DFT results

crystal & symmetry & theory & density of states within about 0.2 eV of the Fermi level [states/eV per atom] \\
\hline
ordered Cd1.5Zn0.5In & P4/mmm & LDA & 0.356 \\